First-principles data

When the initial uptake of ZrCl4 with no inhibitor on bare W(110) versus amorphous HfO2 with 6.7 OH per nm² (precursor at 10 Pa) is calculated with transition-state theory on rev-vdW-DF2//r2SCAN+rVV10 (no better than guessing on published processes) (remark: this method missed its lab check on sticking probabilities; first steps on ideal surfaces, not a film's selectivity; one patch of a glass that a learned potential made; this approach missed its lab check on selectivity; uptake on HfO2 may be too high; uptake on W(110) may be too high), the log10 of the uptake rate on W(110) over that on HfO2 (150 °C) is 0.0, the log10 of the uptake rate on W(110) over that on HfO2 (250 °C) is 0.0 and the log10 of the uptake rate on W(110) over that on HfO2 (350 °C) is 0.0.